Formula	Space group	Case	Theory	Result
orthorhombic UVC2	#62	(1 1 1) facet	r2SCAN	work function 3.4 eV
monoclinic Mg2ZnS3	#9	-	QSGW with the vertex	band gap by QSGW with the vertex 5.10 eV; least direct gap by QSGW with the vertex 5.10 eV
trigonal V2Mn4Al3	#164	-	r2SCAN	energy of formation -0.3 eV/atom
Te4O9	R-3	-	G₀W₀@r2SCAN	calculated band gap by G0W0 4.21 eV